Formula  Case  Theory  Remark  Adsorption energy penalty vs. the clean surface (positive = weaker binding) [eV]
N adatom on Ir(111) at an hfac precoverage of 1.9×10¹⁴ cm⁻²  1.61 nm² cell, hfac: hexafluoroacetylacetonate  RPBE//rev-vdW-DF2  the same calculation in rev-vdW-DF2 missed its lab check on clean surfaces; the clean surface's cell may differ in width  0.15
adsorbed CH₂ on Me-amd-precovered (2.5 nm⁻²) Rh(111)  1.57 nm² cell, Me-amd: N,N'-dimethylacetamidinate  RPBE//rev-vdW-DF2  the same calculation in rev-vdW-DF2 missed its lab check on clean surfaces; the clean surface's cell may differ in width  0.28
CH3 adsorbed on Mo(110) precovered with 1.1 PhMe per nm²  in-plane cell area 1.75 nm²  r²SCAN+rVV10//rev-vdW-DF2  the same calculation in rev-vdW-DF2 missed its lab check on clean surfaces; the clean surface's cell may differ in width  0.03
SiH3N(CH3)2 adsorbed on Co/Si-terminated CoSi(100) precovered with 13.7 Si per nm²  1.17 nm² cell  rev-vdW-DF2  this method missed its lab check on clean surfaces; an adsorbed state may be short-lived; it may split as it lands; it binds differently on the clean surface  1.08